First-principles data

tetragonal LaEr2Al (P4/mmm), fixed LaEr2In cell by r2SCAN meta-GGA (remark: doubtful) -> density of states within about 0.2 eV of the Fermi level 1.859 states/eV per atom
Sr2PtZn (Amm2) by PET-OMAD-S (machine-learned potential) -> shear modulus (Hill average) 19.80 GPa, Young's modulus (Hill average) 50.60 GPa, Poisson's ratio (Hill average) 0.277, longitudinal speed of sound in a polycrystal 3.120 km/s, transverse speed of sound in a polycrystal 1.731 km/s, elastic Debye temperature 190.5 K